Computed values

LDA predicts that In2GaP3 in Imm2 has a calculated energy gap of 0.75 eV.
PBEsol predicts that Sn2Hf2S7Se in Cm (remark: doubtful: the gap is so narrow that the bands may be inverted) has an electron effective mass of 0.41 m0.
HSE06 gives Ga2In2SSe3 in P3m1 ((0001) in-plane biaxial strain of -2%) a calculated min. direct gap of 1.800 eV.
PBEsol predicts that HfNF in F-43m has a Poisson's ratio (Voigt–Reuss–Hill average) of 0.326, an isotropic aggregate VP of 5.769 km/s, a polycrystalline transverse sound velocity of 2.932 km/s and a Debye temperature from elastic constants of 438.9 K.
PBE0@PBE gives YLa5O9 in P3m1 (applied [0001]–[1-100] shear of +6.75%) a calculated energy gap of 6.46 eV.
PBE predicts that MoHfSi2C4 in P3m1 (-3% (0001) biaxial strain, out-of-plane dimension fixed) (remark: doubtful) has a mean density of states in a window of roughly ±0.2 eV centred on EF of 0.256 states/eV per atom.
PBE+D3(BJ) gives NbBiSe4 in P-6m2 an a-axis lattice constant of 3.565 Å, a unit-cell edge length c of 13.04 Å, a crystal density of 7.145 g/cm³ and an average nearest-neighbor distance of 2.751 Å.
PBE+D3(BJ) gives Ti2S3Te in P3m1 (-2% biaxial strain in the (0001) plane) an a-axis lattice constant of 3.296 Å, a unit-cell edge length c of 12.33 Å, a crystal density of 4.574 g/cm³, an average nearest-neighbor distance of 2.468 Å, a shortest S–neighbor distance in the first coordination shell of 2.360 Å and a distance from sulfur to the furthest atom in its first coordination sphere of 2.434 Å.